Calculated properties

Calculations on a (101) film of RhAu4 (about 10 Å thick ({531} on the underlying cubic axes), with Pt for the outermost Au) with DFT (PBEsol) yield an E_vac − E_F of 5.57 eV.
Calculations on the (100) surface plane of NiTi martensite (film thickness 5.6 Å) with hybrid DFT (HSE06) yield an E_vac − E_F of 3.00 eV.
With HSE03+SOC, we obtain for the (110) surface plane of RhNiAl2 (Fm-3m, #225) (film thickness 4.1 Å) an E_vac − E_F of 4.81 eV.
With HISS, we obtain for the (10-11) surface of CaMg3 (P63/mmc) (11.8 Å film) an E_vac − E_F of 3.48 eV.
With DFT (r2SCAN), we obtain for the (001) surface of FePt2 (I4/mmm) (17.0 Å film) an E_vac − E_F of 5.07 eV.
Calculations on the (110) surface plane of Zr3Ni2Si4 (C2/m, #12) (film thickness 10.8 Å) with r2SCAN+rVV10 yield an E_vac − E_F of 3.74 eV.
With hybrid DFT (HSE06), we obtain for the (110) surface plane of Ti3NbFe2 (P4/mmm, #123) (film thickness 4.1 Å) an E_vac − E_F of 4.04 eV.
With DFT (PBEsol), we obtain for the (010) surface plane of LaY2Ni4Zn2 (C2/m, #12) (film thickness 8.2 Å) an E_vac − E_F of 3.56 eV.
With rMS-RPBEl, we obtain for the (100) surface of Nb2W3Mo6 (C2/m) (14.2 Å film) an E_vac − E_F of 3.77 eV.
With DFT (PBEsol), we obtain for the (010) surface plane of ZrTi4Ir (C2/m, #12) (film thickness 4.5 Å) an E_vac − E_F of 4.15 eV.
Calculations on the (11-20) surface plane of Nb2AuC (R3m, #160) (film thickness 6.2 Å) with DFT (r2SCAN) yield an E_vac − E_F of 3.44 eV.
Calculations on the (110) surface plane of TiRu2Si (Fm-3m, #225) (film thickness 6.3 Å) with DFT (r2SCAN) yield an E_vac − E_F of 4.40 eV.
Calculations on the (100) surface plane of ZnAl (P4/nmm, #129) (film thickness 7.0 Å) with HISS yield an E_vac − E_F of 3.90 eV.
Calculations on the (110) surface plane of ZrNbMn2 (Fm-3m, #225) (film thickness 8.7 Å) with DFT-LDA (remark: doubtful) yield an E_vac − E_F of 4.16 eV.
With hybrid DFT (HSE06), we obtain for the (010) surface of Zr2TiN (Immm) (4.1 Å film) an E_vac − E_F of 3.09 eV.
Calculations on the (110) surface plane of CsCl-type ThSe (film thickness 15.3 Å) with r2SCAN+SOC yield an E_vac − E_F of 2.39 eV.
With DFT (r2SCAN), we obtain for the (100) surface plane of HfCuSi2 (P4/nmm, #129) (film thickness 9.1 Å) an E_vac − E_F of 4.53 eV.
With MS-B86bl, we obtain for a sheet of TiNbSe (P4/nmm) (1 layer) an E_vac − E_F of 4.14 eV.
With hybrid DFT (HSE06), we obtain for the (100) surface of MgLaSn (P4/nmm) (13.8 Å film) an E_vac − E_F of 3.42 eV.
Calculations on the (110) surface plane of ThNiPb (F-43m, #216) (film thickness 11.6 Å) with r2SCAN+rVV10 yield an E_vac − E_F of 3.62 eV.
Calculations on the (11-20) surface plane of Zr4RuAlC2 (P-6m2, #187) (film thickness 8.1 Å) with DFT (PBEsol) yield an E_vac − E_F of 3.19 eV.
Calculations on the (100) surface of HfNbTi2O8 (Cmmm) (9.9 Å film) with hybrid DFT (HSE06) yield an E_vac − E_F of 4.54 eV.
Calculations on the (010) surface plane of Pd3NiZn2 (Cmmm, #65) (film thickness 12.7 Å) with DFT (r2SCAN) (remark: doubtful) yield an E_vac − E_F of 4.63 eV.
Calculations on the (0001) surface plane of Sc4RhNi2 (R-3m, #166) (film thickness 14.4 Å) with DFT (r2SCAN) yield an E_vac − E_F of 2.64 eV.